Simulation summary

Q: What does PET-OMat-S (machine-learned potential) give for TaVMn4Ga2 (space group I4/mmm) (remark: doubtful: the cell and its end members may not have kept one structure)?
A: The energy of mixing from TaMn2Ga and VMn2Ga in the P4/mmm structure is 14.87 meV/atom.